Simulation summary

Measurements on SiO2 (amorphous) find an ionisation energy of 9.4 eV. Within MS2, the (0001) surface plane of quartz (SiO2) (space group P3221, trigonal) (thickness t = 9.1 Å) is found to have an ionization potential of 8.51 eV.
a CaMgSi(010) slab (space group Pnma, orthorhombic) (thickness t = 11.0 Å) was studied in HSE06, where its ionization potential equals 3.59 eV.
Within r2SCAN, the (11-20) surface of CuPt-ordered GaAlAs2 (space group R3m) (6.0 Å film) is found to have an ionization potential of 5.41 eV.
A two-dimensional crystal of Zn3CoBr8 was studied in PBEsol, where its ionization potential equals 6.00 eV.
Within PBE, an ordered Si0.5Ge0.5(11-20) slab (space group P3m1, trigonal) (5.9-Å-thick slab passivated with hydrogen) is found to have an ionization potential of 4.45 eV.
Within PBE, a zinc-blende CdO(110) slab (thickness t = 10.9 Å) is found to have an ionization potential of 5.68 eV.
a NaZnP(100) slab (space group P4/nmm, tetragonal) (thickness t = 6.0 Å) was studied in PBE+D3, where its ionization potential equals 3.62 eV.
Within PBE, a Cd2PI(11-20) slab (space group R3m, rhombohedral) (thickness t = 4.3 Å) is found to have an ionization potential of 5.65 eV.
Within LDA, an ordered Ga0.2Al0.8As(100) slab (space group Imm2, orthorhombic) (thickness t = 4.0 Å) is found to have an ionization potential of 5.74 eV.
Within PBEsol, a lonsdaleite-type Sn(10-10) slab (12.0-Å-thick slab passivated with hydrogen) is found to have an ionization potential of 4.42 eV.
A neutral Te vacancy (site 2 of 6) in a sheet of ScBiSb2Te6 (20-atom cell) was studied in LDA (remark: doubtful), where its ionization potential equals 5.15 eV.
Within WC, an ordered Cs0.5Rb0.5H(11-20) slab (space group R-3m, rhombohedral) (thickness t = 8.8 Å) is found to have an ionization potential of 3.05 eV.